Crystal  Space group  Method  Remark  Result  lab value
BaAg2Hg2O4  No. 125  r2SCAN  -  number of electrons in occupied 4d states per Ag atom 9.7; occupied Ag 4d band center relative to the valence band maximum -3.12 eV; number of electrons in occupied 5p states per Ba atom 5.9; occupied Ba 5p band center relative to the valence band maximum -11.17 eV; number of electrons in occupied 5d states per Hg atom 9.6; occupied Hg 5d band center relative to the valence band maximum -6.62 eV  -
IrGe  No. 62  r2SCAN  -  G 68.2 GPa; Young's modulus of elasticity 182 GPa; ν 0.34; D_calc 14.1 g/cc; inverse volume compressibility 178 GPa; elastic anisotropy (universal index) 1.3  -
TaRu2Zn  No. 123  r2SCAN  -  mean atomic volume 14.4 Å³/atom  -
Mn5(SO4)(OH)8  No. 2  r²SCAN+U  -  energy above the hull (EAH) 3 meV/atom; D_calc 3.24 g/cc  density = 3.199 g/cm³ (triclinic, X-ray density from cell, X-ray diffraction)
Sr2AgAu2  Immm  r2SCAN  -  imaginary part of the interband dielectric function at 3 eV 4.9; imaginary part of the interband dielectric function at 5 eV 4.2  -
MgGa2Te4  No. 166  r²SCAN+rVV10  -  number of electrons in occupied 4s states per Ga atom 1.2; occupied Ga 4s band center relative to the valence band maximum -7.41 eV; number of electrons in occupied 4p states per Ga atom 1.8; number of electrons in occupied 5s states per Te atom 1.7; occupied Te 5s band center relative to the valence band maximum -11.21 eV; number of electrons in occupied 5p states per Te atom 4.5  -
CdSnTeO6  P321  r2SCAN  -  number of electrons in occupied 4d states per Cd atom 9.9; occupied Cd 4d band center relative to the valence band maximum -5.60 eV; number of electrons in occupied 5s states per Sn atom 0.6; occupied Sn 5s band center relative to the valence band maximum -6.56 eV; number of electrons in occupied 5p states per Sn atom 0.9; occupied Sn 5p band center relative to the valence band maximum -3.97 eV  -
HfNbRu2  No. 225  r2SCAN  -  imaginary part of the interband dielectric function at 0.5 eV 76; imaginary part of the interband dielectric function at 0.75 eV 36; imaginary part of the interband dielectric function at 1 eV 20; imaginary part of the interband dielectric function at 1.25 eV 20; imaginary part of the interband dielectric function at 1.5 eV 19; imaginary part of the interband dielectric function at 2 eV 24  -
Ca2Ag2In3  C2/m  r2SCAN  metallic, and in good metals electrons carry most of the heat  Pugh ratio (K/G) 2.17; longitudinal elastic wave velocity (vl) 3.71 km/s; S-wave velocity VS 1.98 km/s; Debye sound velocity vD 2.22 km/s; Debye temperature θD 227 K; minimum lattice thermal conductivity κ_min 0.50 W/(m·K)  -
KGdBeSe3  No. 63  r²SCAN+rVV10 shifted to the HSE06 gap  -  direct optical absorption onset E_onset at 1 μm⁻¹ 3.07 eV; computed E_onset − Eg 0.18 eV; direct optical absorption onset E_onset at 10 μm⁻¹ 3.43 eV; direct optical absorption coefficient α at λ = 589 nm 0.00 per μm; ideal solar cell efficiency η (thickness L = 0.5 μm, direct absorption) 3.5 %  -
In(SeO3)Cl  No. 61  r²SCAN+rVV10  -  electron m* (∥ c) 0.82 m₀; me* along a 1.5 m₀; electron effective mass along b 3.3 m₀  -
Mg3Cu7Zn2  No. 166  r2SCAN  -  imaginary part of the interband dielectric function at 3 eV 7.1; imaginary part of the interband dielectric function at 5 eV 4.0  -
La2Pd4GaAl  No. 164  r2SCAN  -  formation enthalpy -0.89 eV atom⁻¹  -
Tl3HoSb2Se6  No. 12  r²SCAN+rVV10  -  number of electrons in occupied 6s states per Tl atom 1.9; occupied Tl 6s band center relative to the valence band maximum -4.75 eV; number of electrons in occupied 6p states per Tl atom 1.0; number of electrons in occupied 5d states per Ho atom 1.8; number of electrons in occupied 5s states per Sb atom 1.9; occupied Sb 5s band center relative to the valence band maximum -8.18 eV  -
post-perovskite CaIrO3  -  r2SCAN  -  number of electrons in occupied 5d states per Ir atom 6.8; DOS-weighted average of E − EF over occupied Ir 5d states -3.64 eV; number of electrons in occupied 2p states per O atom 5.0; DOS-weighted average of E − EF over occupied O 2p states -4.50 eV  -
Sc3PN  No. 63  r2SCAN  -  G 90.4 GPa; Young's modulus of elasticity 218 GPa; ν 0.20; D_calc 3.79 g/cc; inverse volume compressibility 122 GPa; elastic anisotropy (universal index) 0.17  -